Simulation summary

Formula & Symmetry & Theory & Remark & Lowest zone-center optical phonon frequency (negative if imaginary) [1/cm] \\
\hline
AlGa$_4$As$_4$Sb & R3m & PBEsol & - & 37.31 \\
V$_2$Ba$_2$O$_7$ & C2/m & PET-OMAD-S (machine-learned potential) & - & 28.22 \\
LaZnAs2 & P4/nmm & SevenNet-l3i5 (machine-learned potential) & - & -81.36 \\
InGeTe$_3$ & P2$_1$/m & LDA & - & 22.82 \\
Ca$_3$STe$_2$ & P6$_3$/mmc & PBEsol & - & 29.18 \\
Cu$_2$Pt$_2$Co & R-3m & MACE-MPA-0 (machine-learned potential) & - & 52.38 \\
FeIr2 & C2/m & MACE-MPA-0 (machine-learned potential) & not the ground state & 95.43 \\
TaMoO4 & I41md & PBEsol & - & 126.4 \\